Compound, Space group, Case, Method, Result
orthorhombic-I ZrO2, Pbca, "(121) surface, ending in O over 4 O", DFT (r2SCAN), outward shift δz of outer O atoms with respect to mid-slab -0.09 Å
SrCaO2, R-3m, "(10-17) surface, ending in half a plane of Sr over O", DFT (r2SCAN), outward shift δz of outer Sr atoms with respect to mid-slab 0.02 Å
cubic PtSbS(110) slab, P213, "outermost layer S, subsurface Pt2SbS", DFT (r2SCAN), outward shift δz of outer S atoms with respect to mid-slab -0.06 Å
L12 ZrIr3(110) slab, Pm-3m, "outermost layer a half-occupied layer of Ir, subsurface ZrIr", DFT (r2SCAN), outward shift δz of outer Ir atoms with respect to mid-slab -0.18 Å
trigonal CsSb(PO4)2(10-10) slab, P-3, "outermost layer O (out of PO2), subsurface PO (out of PO2) and O", DFT (r2SCAN), outward shift δz of outer O atoms with respect to mid-slab -1.20 Å
orthorhombic ZrMnGe(101) slab, Pnma, "outermost layer ZrGe, subsurface Zr", DFT (r2SCAN), outward shift δz of outer Zr atoms with respect to mid-slab -0.15 Å; outward shift δz of outer Ge atoms with respect to mid-slab 0.04 Å
trigonal Ba5Cr5O14(10-10) slab, P-3m1, "outermost layer Ba2CrO2, subsurface O", DFT (r2SCAN), outward shift δz of outer Ba atoms with respect to mid-slab -0.10 Å; outward shift δz of outer Cr atoms with respect to mid-slab -0.28 Å
orthorhombic RbAuSe(010) slab, Cmcm, "outermost layer Se, subsurface Rb", r2SCAN+rVV10, outward shift δz of outer Se atoms with respect to mid-slab 0.01 Å
Na3SbO3, I-43m, "(100) surface, ending in Na over 2 Na", DFT (r2SCAN), outward shift δz of outer Na atoms with respect to mid-slab -0.05 Å
monoclinic Sc6N5(131) slab, C2/m, "outermost layer Sc6N5, subsurface Sc6N5", DFT (r2SCAN), outward shift δz of outer Sc atoms with respect to mid-slab -0.05 Å; outward shift δz of outer N atoms with respect to mid-slab -0.04 Å
Bi2NiCoO6, P21/c, "(10-1) surface, ending in 2 O over O", DFT (r2SCAN), outward shift δz of outer O atoms with respect to mid-slab -0.19 Å
tetragonal CaGaN(100) slab, P4/nmm, "outermost layer a half-occupied layer of CaGaN, subsurface CaGaN", DFT (r2SCAN), outward shift δz of outer Ca atoms with respect to mid-slab -0.15 Å; outward shift δz of outer Ga atoms with respect to mid-slab -0.07 Å; outward shift δz of outer N atoms with respect to mid-slab -0.25 Å
orthorhombic SbP2O6(100) slab, Cmcm, "outermost layer a half-occupied layer of Sb, subsurface 2 O", DFT (r2SCAN), outward shift δz of outer Sb atoms with respect to mid-slab -0.45 Å
spinel trinickel tetrasulfide(110) slab, -, "outermost layer a half-occupied layer of S, subsurface a half-occupied layer of Ni, a half-occupied layer of S and Ni2S2", DFT (r2SCAN), outward shift δz of outer S atoms with respect to mid-slab -0.14 Å
tetragonal HfCo2Si2(101) slab, I4/mmm, "outermost layer Si, subsurface Co", DFT (r2SCAN), outward shift δz of outer Si atoms with respect to mid-slab 0.01 Å
triclinic ZnVO3(01-2) slab, P-1, "outermost layer 2 O, subsurface ZnV, 2 O and VO2", DFT (r2SCAN), outward shift δz of outer O atoms with respect to mid-slab 0.18 Å
TiPdGe, Pnma, "(210) surface, ending in Ge over Ti", DFT (r2SCAN), outward shift δz of outer Ge atoms with respect to mid-slab 0.08 Å
orthorhombic ScInO3(121) slab, Pnma, "outermost layer O, subsurface 3 O", DFT (r2SCAN), outward shift δz of outer O atoms with respect to mid-slab -0.11 Å
orthorhombic Ta3O7F(131) slab, Cmmm, "outermost layer a half-occupied layer of OF, subsurface 2 O", DFT (r2SCAN), outward shift δz of outer F atoms with respect to mid-slab 0.65 Å; outward shift δz of outer O atoms with respect to mid-slab -0.14 Å
monoclinic Rb2GeS3(001) slab, C2/m, "outermost layer S, subsurface Rb", r2SCAN+rVV10, outward shift δz of outer S atoms with respect to mid-slab 0.01 Å
Cu2ZnSiTe2Se2, Fmm2, "(010) surface, ending in half a plane of Cu2Te2 over ZnSiSe2", DFT (r2SCAN), outward shift δz of outer Te atoms with respect to mid-slab 0.31 Å; outward shift δz of outer Cu atoms with respect to mid-slab -0.78 Å
tetragonal Y2MgFeC(001) slab, P4/mmm, "outermost layer a half-occupied layer of MgFe, subsurface Y2C", DFT (r2SCAN), outward shift δz of outer Mg atoms with respect to mid-slab 0.48 Å; outward shift δz of outer Fe atoms with respect to mid-slab -0.09 Å
orthorhombic BaCuScSeS2(011) slab, Cmcm, "outermost layer Cu, subsurface SeS", DFT (r2SCAN), outward shift δz of outer Cu atoms with respect to mid-slab -0.34 Å
monoclinic Bi3ScSe6(100) slab, P21/m, "outermost layer Bi, subsurface Se", r2SCAN+rVV10, outward shift δz of outer Bi atoms with respect to mid-slab -0.34 Å
monoclinic Sm2SCl4(110) slab, C2/c, "outermost layer Cl, subsurface SmCl2", DFT (r2SCAN), outward shift δz of outer Cl atoms with respect to mid-slab -0.15 Å
orthorhombic La2MgZnSe5(010) slab, Cmc21, "outermost layer Se, subsurface Se", DFT (r2SCAN), outward shift δz of outer Se atoms with respect to mid-slab -0.08 Å
Mg3In, P63/mmc, "(10-10) surface, ending in MgIn over 2 Mg", DFT (r2SCAN), outward shift δz of outer Mg atoms with respect to mid-slab -0.04 Å; outward shift δz of outer In atoms with respect to mid-slab -0.08 Å
trigonal LaInTeO6(10-12) slab, P-31c, "outermost layer O, subsurface 2 O", DFT (r2SCAN), outward shift δz of outer O atoms with respect to mid-slab -0.02 Å
monoclinic C4H6DyFO6(11-1) slab, C2/m, "outermost layer a half-occupied layer of H4O2, subsurface H", r2SCAN+rVV10, outward shift δz of outer O atoms with respect to mid-slab -0.11 Å
orthorhombic Sc4C2As(130) slab, Cmcm, "outermost layer As, subsurface Sc", DFT (r2SCAN), outward shift δz of outer As atoms with respect to mid-slab 0.13 Å
BaNdSn2S6, Pmc21, "(010) surface, ending in S over S and Ba", DFT (r2SCAN), outward shift δz of outer S atoms with respect to mid-slab -0.09 Å
wurtzite carborundum(11-20) slab, -, "outermost layer SiC, subsurface SiC", DFT (r2SCAN), outward shift δz of outer Si atoms with respect to mid-slab -0.21 Å; outward shift δz of outer C atoms with respect to mid-slab -0.04 Å